Calculations on the reaction [C3H7O]* + Ru(EtCp)2 → EtCp* + [C3H7O]Ru(EtCp) (Ru(EtCp)2 = bis(ethylcyclopentadienyl)ruthenium) at a full inhibitor layer of isopropanol (bound by iPrOH → C3H7O* + ½ H2; 5.0 per nm²), less one molecule per cell, on clean TiN (100) facet (10 Pa gas pressure, 1.78 nm² cell) with transition-state theory on r2SCAN+rVV10 (remark: not checked against measurements; from a constrained structure, not a true saddle; with estimated vibrations) yield a log10 of the prefactor of the reaction from the adsorbed state in s⁻¹ at 250 °C of 13.5 and a decadic logarithm of the rate coefficient in s⁻¹ for reaction out of the adsorbed state at 250 °C of -40.0.
Calculations on the reaction Ru(tmm)(CO)3 → Ru(tmm)(CO)3* (between the inhibitors; Ru(tmm)(CO)3 = tricarbonyl(trimethylenemethane)ruthenium) at a full inhibitor layer of ethanol (bound by EtOH → C2H5O* + ½ H2; 6.7 per nm²), less one molecule per cell, on bare W(110) slab (10 Pa gas pressure, 1.48 nm² cell) with transition-state theory on r2SCAN+rVV10 (remark: not checked against measurements; a structure isn't fully relaxed; from a constrained structure, not a true saddle; the inhibitors move aside, over an unknown barrier; the reference layer relaxed to a lower form; the top may be a constrained point on the way into the layer; with estimated vibrations) yield a log10 of the prefactor of the reaction from the adsorbed state in s⁻¹ at 250 °C of 10.7 and a decadic logarithm of the rate coefficient in s⁻¹ for reaction out of the adsorbed state at 250 °C of 1.5.
With transition-state theory on r2SCAN+rVV10, we obtain for the reaction [C3H9OSi]* + Hf(NMe2)4 → NMe2* + [C3H9OSi]Hf(NMe2)3* (Hf(NMe2)4 = tetrakis(dimethylamido)hafnium) at a full inhibitor layer of methoxytrimethylsilane (bound by SiMe3(OMe) → SiC4H11O* + ½ H2; 2.5 per nm²), less one molecule per cell, on bare Ru(0001) (1.57 nm² cell, gas at 10 Pa) (remark: not checked against measurements; from a constrained structure, not a true saddle; with estimated vibrations) a log10 of the prefactor of the reaction from the adsorbed state in s⁻¹ at 250 °C of 13.1 and a decadic logarithm of the rate coefficient in s⁻¹ for reaction out of the adsorbed state at 250 °C of -3.2.
With transition-state theory on r2SCAN+rVV10, we obtain for the reaction Mo(cht)(CO)3 → Mo(cht)(CO)2* + CO (Mo(cht)(CO)3 = tricarbonyl(cycloheptatriene)molybdenum) at a full inhibitor layer of aniline (bound by aniline + OH* → C6H6N* + H2O; 4.5 per nm²) on amorphous Al2O3 with 7.2 OH/nm² (10 Pa gas pressure, 1.11 nm² cell) (remark: not checked against measurements; a structure isn't fully relaxed; from a constrained structure, not a true saddle; one patch of a glass that a learned potential made; other bonds change too; the slab has a lower form; with estimated vibrations) a log10 of the prefactor of the reaction from the adsorbed state in s⁻¹ at 250 °C of 11.8 and a decadic logarithm of the rate coefficient in s⁻¹ for reaction out of the adsorbed state at 250 °C of -69.2.
Calculations on the reaction [C4H11O2Si]* + Ru(tmm)(CO)3 → [C4H11O2Si]Ru(tmm)(CO)2* + CO (Ru(tmm)(CO)3 = tricarbonyl(trimethylenemethane)ruthenium) at a full inhibitor layer of butyltrihydroxysilane (bound by Si(nBu)(OH)3 + H* → SiC4H11O2* + H2O; 2.8 per nm²), less one molecule per cell, on amorphous SiO2 with 4.1 OH/nm² (10 Pa gas pressure, 1.45 nm² cell) with transition-state theory on r2SCAN+rVV10 (remark: not checked against measurements; from a constrained structure, not a true saddle; one patch of a glass that a learned potential made; the slab has a lower form; with estimated vibrations) yield a log10 of the prefactor of the reaction from the adsorbed state in s⁻¹ at 250 °C of 11.9 and a decadic logarithm of the rate coefficient in s⁻¹ for reaction out of the adsorbed state at 250 °C of -5.3.
With transition-state theory on r2SCAN+rVV10, we obtain for the reaction N-H* + Ru(tmm)(CO)3 → N-Ru(CO)3(tmm·H)* (Ru(tmm)(CO)3 = tricarbonyl(trimethylenemethane)ruthenium) at a full inhibitor layer of butyltrihydroxysilane (bound by Si(nBu)(OH)3 + NH2* → SiC4H11O3* + NH3; 3.4 per nm²), less one molecule per cell, on a-Si3N4 with 4.3 NH2/nm² and 4.3 NH/nm² (10 Pa gas pressure, 1.16 nm² cell) (remark: not checked against measurements; its edge-sharing tetrahedra may be unusually reactive; one patch of a glass that a learned potential made; the reference layer relaxed to a lower form; the slab has a lower form; with estimated vibrations) a log10 of the prefactor of the reaction from the adsorbed state in s⁻¹ at 250 °C of 13.2 and a decadic logarithm of the rate coefficient in s⁻¹ for reaction out of the adsorbed state at 250 °C of -5.5.
With transition-state theory on r2SCAN+rVV10, we obtain for the reaction HfCl4 → HfCl3* + Cl* at a full inhibitor layer of ethanol (bound by EtOH → C2H5O* + ½ H2; 5.9 per nm²), less one molecule per cell, on bare Mo(110) slab (10 Pa gas pressure, 1.54 nm² cell) (remark: not checked against measurements; from a constrained structure, not a true saddle; its electronic state is in doubt; the inhibitors move aside, over an unknown barrier; the reference layer relaxed to a lower form; the top may be a constrained point on the way into the layer; with estimated vibrations) a log10 of the prefactor of the reaction from the adsorbed state in s⁻¹ at 250 °C of 12.8 and a decadic logarithm of the rate coefficient in s⁻¹ for reaction out of the adsorbed state at 250 °C of 7.7.
Calculations on the reaction RuO4 → RuO4* (between the inhibitors) at a full inhibitor layer of butanoic acid (bound by nPrCOOH → C4H7O2* + ½ H2; 6.1 per nm²) on bare Cu(111) slab (10 Pa gas pressure, 1.48 nm² cell) with transition-state theory on r2SCAN+rVV10 (remark: not checked against measurements; from a constrained structure, not a true saddle; the adsorbed precursor is ionized, so this holds only at about one per cell; the inhibitors move aside, over an unknown barrier; the top may be a constrained point on the way into the layer; with estimated vibrations) yield a log10 of the prefactor of the reaction from the adsorbed state in s⁻¹ at 250 °C of 12.1 and a decadic logarithm of the rate coefficient in s⁻¹ for reaction out of the adsorbed state at 250 °C of -3.5.